Compound; Space group; Case; Functional; Remark; Result
C6H2F4; P21/c; at 4 GPa; r2SCAN+D3(BJ); -; calculated bandgap 3.88 eV
hexagonal CaH2; -; started as P63/mmc; r2SCAN+D3(BJ); -; "strong optical absorption onset E_onset at 10 μm⁻¹ 2.949 eV; R at 589 nm 16.36 %; n(589 nm) 2.358; extinction coefficient k at 589 nm 0.000; n(193 nm) 1.354; extinction coefficient k at 193 nm 1.839"
Ag2ZnSiSSe3; Cm, #8; on the lattice of Ag2CdSiSSe3; PBEsol; -; "⟨d_NN⟩ 2.356 Å; average distance from the Zn site to its 4 nearest neighbors 2.531 Å"
Ti2Zr2O; P4/mmm, #123; -; SCAN; doubtful: it includes the strain energy of another functional's geometry; ΔH_f -1.21 eV/atom